First-principles data

Hf3Zr5C2N2 (C2) by vdW-DF-cx (remark: doubtful: it includes the strain energy of another functional's geometry) => ΔH_mix relative to Zr4CN (I-4m2) and Hf4CN (I-4m2) -1.817 meV per atom